| compound | space group | system | functional | result |
|---|---|---|---|---|
| TlScGeCl6 | - | (11-20) slab, thickness ≈ 10 Å, indices referred to the ordered cell | GGA-PBEsol | cell parameter a 6.798 angstrom; lattice constant b 11.57 angstrom; average nearest-neighbour interatomic distance 2.486 angstrom; vertical height h between the lowest and highest atoms 9.629 angstrom |
| Ni5Pt2Fe2 | C2/m | - | GGA-PBEsol | cell parameter a 13.11 angstrom; lattice constant b 2.598 angstrom; c-axis length 6.819 angstrom; ρ_calc 12.41 g/cm^3; average nearest-neighbour interatomic distance 2.459 angstrom; angle between the a and c axes of the conventional cell 113.6 deg |